{"formula": "reaction CH2=NH(g) → HCNH(g) + H(g)", "case": "parent molecule: methanimine", "xc": "PBE0-D3(BJ)//ωB97X-D3(BJ)", "remark": "not checked against measurements", "D_0 [eV]": 3.92}
{"formula": "gas-phase dissociation WOCl4(NCMe) → WOCl4 + MeCN", "case": "NCMe: acetonitrile", "xc": "PBE0-D3(BJ)//ωB97X-D3(BJ)", "remark": "not checked against measurements", "D_0 [eV]": 0.68}
{"formula": "gas-phase dissociation AlMe3(NH3) → AlMe3 + NH3", "xc": "r2SCAN-D4//ωB97X-D3(BJ)", "remark": "not checked against measurements", "D_0 [eV]": 1.01}
{"formula": "splitting of a free CuCl(N2) molecule into neutral Cu(N2) and Cl fragments", "xc": "PBE0-D3(BJ)//ωB97X-D3(BJ)", "remark": "not checked against measurements; a ligand is only loosely held, with no true bond", "D_0 [eV]": 4.71}